Computed values

Within r²SCAN, trigonal Sr2RuZn6 (P-3m1) is found to have a states at the Fermi level per eV per atom of its element (Sr 4d) of 0.67, a states at the Fermi level per eV per atom of its element (Ru 4d) of 0.90 and a states at the Fermi level per eV per atom of its element (Zn 3d) of 0.009.
Within r²SCAN, Sc4FeIr3 (I4/mmm) is found to have a states at the Fermi level per eV per atom of its element (Sc 3d) of 0.17, a states at the Fermi level per eV per atom of its element (Fe 3d) of 0.19 and a states at the Fermi level per eV per atom of its element (Ir 5d) of 0.13.
tetragonal SrPd4SbAs2 (P4/mmm) was studied in r²SCAN, where its states at the Fermi level per eV per atom of its element (Sr 4d) equals 0.28, its states at the Fermi level per eV per atom of its element (Pd 4d) equals 0.33, its states at the Fermi level per eV per atom of its element (Sb 5s) equals 0.049, its states at the Fermi level per eV per atom of its element (Sb 5p) equals 0.57, its states at the Fermi level per eV per atom of its element (As 4s) equals 0.055 and its states at the Fermi level per eV per atom of its element (As 4p) equals 0.35.
Within r²SCAN, tetragonal CaFeRuB2 (I-4m2) is found to have a states at the Fermi level per eV per atom of its element (Ca 3d) of 0.070, a states at the Fermi level per eV per atom of its element (Fe 3d) of 0.53, a states at the Fermi level per eV per atom of its element (Ru 4d) of 0.25 and a states at the Fermi level per eV per atom of its element (B 2p) of 0.072.